- a-Ga-Zn-O (cation ratio Ga:Zn = 5:1), Ga atom (neighbours O at 1.82, 1.88 and 1.90 Å; H at 1.55 Å; nearest metal Ga at 2.96 Å; 1.55 Å from the defect) at an O vacancy holding one H (charge 0; as H on metal; the missing O was bonded to 3 Ga; nearest metals Ga at 1.7 Å, Ga at 1.8 Å, Ga at 2.0 Å, Ga at 3.2 Å and Ga at 3.5 Å): HSE06 on r²SCAN geometries (remark: not checked against measurements; a learned potential made the glass; this method's Ga and In couplings were 30 to 70% too small in two measured radicals; the isotropic part lacks core polarization; this form is never the stable one in HSE06) ⁶⁹Ga Fermi-contact hyperfine constant 137 MHz, ⁶⁹Ga hyperfine tensor principal component with the smallest absolute value 120 MHz, ⁶⁹Ga hyperfine tensor eigenvalue of second-largest magnitude 124 MHz, principal value of A(⁶⁹Ga) with the largest magnitude 168 MHz
- Ga2O3 with an amorphous structure, Ga atom (neighbours O at 1.86, 1.87, 1.92, 1.92 and 2.23 Å; nearest metal Ga at 2.99 Å; 4.56 Å from the defect) at an O vacancy (charge +1; the missing O was bonded to 3 Ga; nearest metals Ga at 1.9 Å, Ga at 2.2 Å, Ga at 2.3 Å, Ga at 3.3 Å and Ga at 3.4 Å): DFT (r2SCAN) (remark: not checked against measurements; a learned potential made the glass; this method's Ga and In couplings were 30 to 70% too small in two measured radicals; the isotropic part lacks core polarization; this form is never the stable one in HSE06) ⁶⁹Ga Fermi-contact hyperfine constant 24.5 MHz, ⁶⁹Ga hyperfine tensor principal component with the smallest absolute value 23.6 MHz, ⁶⁹Ga hyperfine tensor eigenvalue of second-largest magnitude 24.2 MHz, principal value of A(⁶⁹Ga) with the largest magnitude 25.6 MHz